Simulation summary

Crystal & System & Theory & Remark & Result \\
\hline
Mo(110) with adsorbed AlCl₃ and no other surface species or termination layer & associative (non-dissociative) adsorption at 0.89 nm⁻² & vdW-DF2 & the same calculation in r2SCAN+rVV10 missed its lab check; at best metastable, as a reacted form is lower in r2SCAN+rVV10 & energy of adsorption from half an isolated Al₂Cl₆ molecule -1.26 eV \\
reaction NiCp2* → Ni(cyclo[CCHCHCHCH])(Cp)* + H* on Ni/Si-terminated NiSi(111) precovered with 1.9 (Cp) per nm² & cell cross-section 1.54 nm^2 & harmonic transition-state theory on r²SCAN+rVV10//rev-vdW-DF2 & the same calculation in rev-vdW-DF2 missed its lab check on clean surfaces' barriers; may be too fast, as any rise to the separated fragments isn't counted & log10 k_fwd (s⁻¹) at 200 °C 6.3; log10 k_fwd (s⁻¹) at 300 °C 7.7; log10 k_fwd (s⁻¹) at 400 °C 8.6 \\